{"formula": "β-MgPd3", "xc": "PBEsol+SOC", "remark": "doubtful", "mean Fermi velocity [10⁵ m/s]": 3.511}
{"formula": "BiCuSeO", "sg": "P4/nmm", "case": "(110) biaxial strain, ε = -2%", "xc": "DFT (PBEsol)", "strain normal to the (110) plane [%]": 1.831}
{"formula": "SrZrPd4Ga4", "sg": "P4mm", "case": "(001) biaxial strain, ε = -1.5%", "xc": "DFT (PBEsol)", "density of states within about 0.2 eV of the Fermi level [states/eV per atom]": 0.539}
{"formula": "MgZn3O4", "sg": "Amm2", "case": "uniaxial [001] strain of +2.25%", "xc": "DFT (PBE)", "volume [Å³/atom]": 13.0}
{"formula": "SnSi4C5", "sg": "R3m", "xc": "r²SCAN+D3(BJ)", "volume [Å³/atom]": 11.3}
{"formula": "BiSbSeTe2", "case": "freestanding sheet, uniaxial strain εyy = +4.5%, y in-plane and ⊥ shortest lattice vector", "xc": "PBE+D3(BJ)", "calculated smallest direct gap [eV]": 0.779}
{"formula": "BaYAs", "sg": "I4/mmm", "xc": "SevenNet-l3i5 (machine-learned potential)", "volume [Å³/atom]": 29.3}
{"formula": "Mg2Zn2S3Se", "sg": "P3m1", "case": "(10-10) biaxial strain, ε = +2.4%", "xc": "DFT (r2SCAN)", "hole mass (harmonic mean over directions) [m_e]": 0.612}
{"formula": "zinc blende SiGe", "case": "+2.25% shear deformation between [110] and [001]", "xc": "PET-OMat-S (machine-learned potential)", "lowest optical phonon at the zone centre (negative if imaginary) [cm⁻¹]": 395.8}
{"formula": "Au2P3", "sg": "C2/m", "case": "uniaxial [010] strain of +1.6%", "xc": "DFT (PBEsol)", "energy relative to the unstrained cell [meV/atom]": 1.585, "uniaxial stress, positive in tension [GPa]": 1.722}
{"formula": "Cd2Hg2ZnTe5", "sg": "Imm2", "xc": "r²SCAN0", "calculated band gap [eV]": 1.65}
{"formula": "CdHgTe2", "sg": "P4/mmm", "xc": "DFT (PBEsol)", "density of states within about 0.2 eV of the Fermi level [states/eV per atom]": 0.468, "mean Fermi velocity [10⁵ m/s]": 7.051}